Computed values

monoclinic Sr2CaMnO6 [Pm, monoclinic]
functional: r2SCAN+U
nearest neighbours (O–O): 1.46 Å
nearest neighbours (Mn–O): 1.77 Å
nearest neighbours (Ca–O): 2.15 Å
nearest neighbours (Sr–O): 2.55 Å

triclinic Gd2BiAuO6 [P-1, triclinic]
functional: r²SCAN
hole mass (at 4° from the normal to the ac plane): 0.68 m_e
hole mass (at 8° from [10−1]): 3.5 m_e
hole mass (at 28° from [101]): 8.3 m_e

YZrFe8B2 [P6/mmm]
functional: r²SCAN
site moments (Y): -0.26 μB
site moments (Zr): -0.58 μB
site moments (B): -0.16 μB

tetragonal V2NiSi [P4/mmm, tetragonal]
functional: r²SCAN
field gradient Vzz (V): 1.86 ×10²¹ V/m²
field gradient's asymmetry (V): 0.73
quadrupole coupling size (V): 2.34 MHz
highest NQR line (V): 0.473 MHz
field gradient Vzz (Ni): -4.67 ×10²¹ V/m²
field gradient's asymmetry (Ni): 0.00

orthorhombic TbSeBr [Pmmn, orthorhombic]
functional: r2SCAN+rVV10
mean Bader charge (Tb): 1.94 e
mean Bader charge (Se): -1.25 e
mean Bader charge (Br): -0.69 e

triclinic C12H14Br2N2O4Zn [P-1, triclinic]
functional: HSE
calculated band gap: 4.20 eV

tetragonal YRu4P3 [P4/mmm, tetragonal]
functional: r²SCAN
unscreened plasma energy of free electrons: 4.59 eV
least unscreened plasma energy over polarisations: 4.34 eV
lowest plasmon: 21.07 eV
sunlight absorbed by an opaque piece: 44 %
daylight through a 10 nm film: 28 %
width of hyperbolic range: 0.00 eV

tetragonal La2CoPdN [P4/mmm, tetragonal]
functional: r²SCAN
unscreened plasma energy of free electrons: 3.12 eV
lowest plasmon: 7.81 eV
sunlight absorbed by an opaque piece: 49 %
daylight through a 10 nm film: 29 %
mean interband ε2 from 800 to 2500 nm: 27

trigonal CeNiCl6 [P-31m, trigonal]
functional: r2SCAN+U+rVV10
nearest neighbours (Ni–Cl): 2.42 Å
nearest neighbours (Ce–Cl): 2.63 Å

tetragonal Cs2TlCd2Br7 [I4/mmm, tetragonal]
functional: r2SCAN+rVV10
electrons per atom (filled shells, Cs 5p): 6.0
band centre from the valence band top (filled shells, Cs 5p): -6.79 eV
electrons per atom (filled shells, Tl 6s): 2.0
band centre from the valence band top (filled shells, Tl 6s): -3.44 eV
electrons per atom (filled shells, Tl 6p): 0.7
electrons per atom (filled shells, Cd 4d): 10

orthorhombic Ru4Al3P [Pmmm, orthorhombic]
functional: r²SCAN
states at the Fermi level per eV per atom of its element (Ru 4d): 0.72
states at the Fermi level per eV per atom of its element (Al 3p): 0.11
states at the Fermi level per eV per atom of its element (P 3p): 0.097

orthorhombic Sc4NiC2 [Cmcm, orthorhombic]
functional: r²SCAN
plasma frequency: 2.40 eV
rms Fermi velocity: 2.42 ×10⁵ m/s
resistivity times mean free path: 25.2 ×10⁻¹⁶ Ω m²
lowest plasma frequency: 1.55 eV
highest plasma frequency: 3.41 eV
resistivity times mean free path along best axis: 16.6 ×10⁻¹⁶ Ω m²

tetragonal MgMn2Pd9 [P4/mmm, tetragonal]
functional: r²SCAN
field gradient Vzz (Mg): 0.06 ×10²¹ V/m²
field gradient's asymmetry (Mg): 0.00
quadrupole coupling size (Mg): 0.300 MHz
highest NQR line (Mg): 0.090 MHz
field gradient Vzz (Mn): -0.12 ×10²¹ V/m²
field gradient's asymmetry (Mn): 0.00

tetragonal YbPd2Ge2 [I4/mmm, tetragonal]
functional: r²SCAN
permittivity at 633 nm (ε1): -6.6
permittivity at 633 nm (ε2): 10

rhombohedral BaMg12Au6 [R-3m, rhombohedral]
functional: r²SCAN
permittivity at 633 nm (ε1): -16
permittivity at 633 nm (ε2): 18

HfMnIr2 [Fm-3m]
functional: r²SCAN
nearest neighbours (Hf–Ir): 2.74 Å
nearest neighbours (Mn–Ir): 2.74 Å

tetragonal La2RhAgC [P4/mmm, tetragonal]
functional: r²SCAN
plasma frequency: 3.82 eV
rms Fermi velocity: 5.71 ×10⁵ m/s
resistivity times mean free path: 20.0 ×10⁻¹⁶ Ω m²
lowest plasma frequency: 3.65 eV
highest plasma frequency: 4.12 eV
resistivity times mean free path along best axis: 17.9 ×10⁻¹⁶ Ω m²

tetragonal LiCaUF8 [I-4, tetragonal]
functional: r2SCAN+U
net magnetic moment: 0.09 μB per atom

monoclinic Sr3Ta2O8 [C2/c, monoclinic]
functional: r²SCAN
bulk modulus: 95 GPa

tetragonal CaMgGa3 [I-4m2, tetragonal]
functional: r²SCAN
electrons per atom (filled shells, Ga 4s): 1.2
band centre from the Fermi level (filled shells, Ga 4s): -6.86 eV
electrons per atom (filled shells, Ga 4p): 2.7
band centre from the Fermi level (filled shells, Ga 4p): -2.95 eV

monoclinic Ba6AsTe2Cl3 [C2/m, monoclinic]
functional: r2SCAN+rVV10
nearest neighbours (Ba–As): 3.21 Å
nearest neighbours (Ba–Cl): 3.24 Å
nearest neighbours (Ba–Te): 3.39 Å

Mg2Ti2Ir3 [R-3m]
functional: r²SCAN
electrons per atom (filled shells, Ti 3d): 2.9
band centre from the Fermi level (filled shells, Ti 3d): -2.58 eV
electrons per atom (filled shells, Ir 5d): 8.2
band centre from the Fermi level (filled shells, Ir 5d): -2.92 eV

tetragonal SrPd2SnSi [P4/nmm, tetragonal]
functional: r²SCAN
remark: metallic, and in good metals electrons carry most of the heat
electronic thermal conductivity by Wiedemann Franz at 300 K: 22 W/(m K)
bulk over shear modulus: 2.74
longitudinal sound speed: 4.39 km/s
transverse sound speed: 2.17 km/s
mean sound speed: 2.44 km/s
Debye temperature: 265 K
minimum lattice thermal conductivity: 0.65 W/(m K)

orthorhombic SrCu2O3 [Cmmm, orthorhombic]
functional: HSE
calculated band gap: 3.18 eV

BaPd2F8 [C2/m]
functional: r²SCAN
electron mass (at 2° from c): 1.0 m_e
electron mass (at 2° from the normal to the bc plane): 28 m_e

TiTeSe4 [C2/m]
functional: r2SCAN+rVV10
energy above hull: 28 meV/atom
cohesive energy: 3.67 eV/atom
density: 5.40 g/cm³
formation energy with spin-orbit coupling: -0.624 eV/atom

tetragonal CsNaSe [P4/nmm, tetragonal]
functional: r2SCAN+rVV10
quadrupole coupling size (Na): 0.967 MHz
highest NQR line (Na): 0.484 MHz
field gradient Vzz (Se): 0.97 ×10²¹ V/m²
field gradient's asymmetry (Se): 0.00

orthorhombic Pd2GeO6 [Pnnm, orthorhombic]
functional: r²SCAN
elastic constant (C11): 183 GPa
elastic constant (C12): 113 GPa
elastic constant (C13): 139 GPa
elastic constant (C22): 416 GPa
elastic constant (C23): 146 GPa
elastic constant (C33): 376 GPa

cubic K2HoPuO6 [Fm-3m, cubic]
functional: r²SCAN
mean electron effective mass: 12.00 electron masses

rhombohedral Ba3Sr3NbO8 [R-3m, rhombohedral]
functional: r²SCAN
magnetisation: 0.033 T
spin polarisation at Fermi level: 43 %

orthorhombic NiIr2 [Immm, orthorhombic]
functional: r²SCAN
states at the Fermi level: 1.02 per eV per atom

BiGaCr2S6 [P21/m]
functional: r²SCAN
elastic constant (C46): -1.9 GPa